According to harmonic transition-state theory on r2SCAN+rVV10//rev-vdW-DF2, the dissociation of adsorbed HCOOH into adsorbed CHOH and O on CO-precovered Mo(110) (10.7 CO per nm²) (cell cross-section 1.12 nm^2) (remark: the same calculation in rev-vdW-DF2 missed its lab check on clean surfaces' barriers; any barrier to entering the layer is left out) has a decadic logarithm of the reactive sticking coefficient at 300 °C in the absence of blocking by the layer of -3.1.